When the CH3C(O)C(CH)CH2 adsorbate on Ru(10-11) is calculated with rev-vdW-DF2, the net Bader charge of the adsorbate is -1.03 e, the work function change upon adsorption at one adsorbate per 0.93 nm² is -0.57 eV and the highest harmonic wavenumber of the adsorbate is 3065 cm⁻¹.